Calculated properties

Within r2SCAN ΔSCF on r2SCAN+rVV10 geometries, a C atom (bonded to 3 H and Al) of intact adsorbed AlMe2(OiPr) on bare cubic TaN(100), distorted (coverage 0.65 per nm²) (remark: not checked against measurements; the thin slab distorts; the surface is metastable, as it has a lower form; the slab is probably too thin, so it may be 0.4 eV off) is found to have an initial-state part of the C 1s shift (relative to C bonded to 3 H and Al in gaseous AlMe2(OiPr), after adding the adsorbate-free surface's work function) of 0.05 eV.
A C atom (in C8H13Pt; bonded to 3 H and Pt; C-Pt 2.05 Å) of the adsorbed product of the step Pt(MeCp)Me3 → Pt(MeCp)Me2* + Me* on bare Rh(111) (coverage 1.01 per nm²) was studied in r2SCAN ΔSCF on r2SCAN+rVV10 geometries (remark: not checked against measurements; the product may have lower forms), where its initial-state part of the C 1s shift (relative to C bonded to 3 H and Pt in gaseous Pt(MeCp)Me3, after adding the adsorbate-free surface's work function) equals 1.11 eV.
Within r2SCAN ΔSCF on r2SCAN+rVV10 geometries, a C atom (bonded to 3 H and Si; one of 3 alike) of intact adsorbed SiMe3(NMe2) on bare hexagonal La2O3(0001) surface (surface coverage 0.83 nm⁻²) (remark: not checked against measurements) is found to have an initial-state component of the C 1s chemical shift with respect to C with one Si and 3 H neighbours in N,N-dimethyltrimethylsilylamine vapour of 0.48 eV.
Within r2SCAN ΔSCF on r2SCAN+rVV10 geometries, a C atom (in C6H14NSi; bonded to 3 H and C; one of 4 alike) of reacted SiH3(NiPr2) (split into C6H14NSi (on O and Ru) and 3 × H (on Ru)) on (0001) face of ruthenium with 25% of its hcp hollows filled by oxygen in a 2×2 superstructure (surface coverage 0.99 nm⁻²) (remark: not checked against measurements; other products may be lower) is found to have an initial-state part of the C 1s XPS chemical shift relative to carbon with 3 H and one C as bonded neighbors in SiH3(NiPr2) vapor (work function of the surface before adsorption added) of 0.67 eV.
A C atom (in CH3O; bonded to 3 H and O) of the adsorbed product of the step MeOH → OMe* + H* (MeOH dissociates at a bond to H) on clean TiN(100) (surface coverage 0.86 nm⁻²) was studied in r2SCAN ΔSCF on r2SCAN+rVV10 geometries (remark: not checked against measurements; the program warned about the relaxation's electronic state; the product may have lower forms), where its initial-state part of the C 1s shift (relative to C bonded to 3 H and O in gaseous MeOH, after adding the adsorbate-free surface's work function) equals -0.54 eV.
Within r2SCAN ΔSCF on r2SCAN+rVV10 geometries, a C atom (in C5H7O2; bonded to O and 2 C; one of 2 alike) of reacted acetylacetone (enol) (split into C5H7O2 (on Zn) and H (on O)) on hydroxylated ZnO(10-10) surface of wurtzite with 3.0 terminal OH, 3.0 bridging OH and 3.0 H2O molecules per nm² (surface coverage 0.75 nm⁻²) (remark: not checked against measurements; other products may be lower) is found to have an initial-state part of the C 1s shift (relative to C bonded to O and 2 C in gaseous Hacac, C-O 1.25 Å, C-C 1.43 to 1.50 Å) of 0.08 eV.
A C atom (in C2H2; bonded to H and C, and to Cl of the surface) of reacted C2H2 (turned into C2H2Cl (with Cl from the slab, on Si)) on dimerized Si(100) (2×1) with a monolayer of Cl, one on each dimer atom (surface coverage 0.85 nm⁻²) was studied in r2SCAN ΔSCF on r2SCAN+rVV10 geometries (remark: not checked against measurements; other products may be lower), where its ΔE_B^IS(C 1s) with respect to C bound to H and C in gaseous C2H2 equals 2.44 eV.
Within r2SCAN ΔSCF on r2SCAN+rVV10 geometries, a C atom (bonded to H, 2 C and Y; one of 15 alike) of intact adsorbed YCp3 on α-cristobalite SiO2(101) with 4.9 Q³ silanols/nm² (surface coverage 0.61 nm⁻²) (remark: not checked against measurements) is found to have an initial-state part of the C 1s shift (relative to C bonded to H, 2 C and Y in gaseous YCp3) of 0.00 eV.
C on O's site next to Hf on Al's site in alpha-Al2O3 (space group R-3c) (charge -1, atom: C with 3 Al at 1.85 to 1.94 Å and 1 Hf at 1.97 Å, part of the defect) was studied in r2SCAN ΔSCF (remark: such values missed their lab check), where its initial-state contribution to the C 1s core-level shift relative to substitutional C on the Al site in charge state +1 equals -12.20 eV.
Within r2SCAN ΔSCF on r2SCAN+rVV10 geometries, a C atom (bonded to 3 H and N; one of 6 alike) of intact adsorbed HfCp(NMe2)3 on clean Al(111) (surface coverage 0.91 nm⁻²) (remark: not checked against measurements) is found to have an initial-state part of the C 1s shift (relative to C bonded to 3 H and N in gaseous HfCp(NMe2)3, after adding the adsorbate-free surface's work function) of 1.55 eV.